| crystal | case | method | shortest C-Pd bond length between adsorbate and surface [Å] |
|---|---|---|---|
| CF2=CF-CF=CF2 adsorbed on pristine Pd(111) | molecular adsorbate, areal density 0.95 nm⁻² | rev-vdW-DF2 | 2.02 |